DFT results

When the band of the O-H stretch of hydrogen-bonded OH bonded to two Al and Hf (2 modes per cell) at the reacting site before the step O-H* + O-Hf(OH)3* → (O)2Hf(OH)2* + H2O (earlier: HfCl4 binds at O-H and loses Cl as HCl, then H2O replaces the grafted group's Cl with OH, releasing HCl (three times)) on hydroxylated α-Al2O3(0001), with 15.3 bridging OH per nm² (1.4 nm² cell) is calculated with r²SCAN+rVV10 (remark: not checked against measurements), the infrared intensity (per cell, field normal to the surface) is 2.8 km/mol.

We ran rev-vdW-DF2//r²SCAN+rVV10 on the reaction Ge2H6(g) → Ge2H5* + H* (dissociative adsorption; Ge2H5 goes to the Ge atom and H to the Sn atom) at the two atoms of one dimer (bare Ge and bare Sn) on otherwise hydrogen-terminated Ge(001) 2x1 surface (periodic surface cell, 2.56 nm²) (remark: not checked against measurements) and found that its adsorption energy before reaction (negative if bound) is -0.48 eV and its reaction energy (from the separated reactants to the product) is -1.12 eV.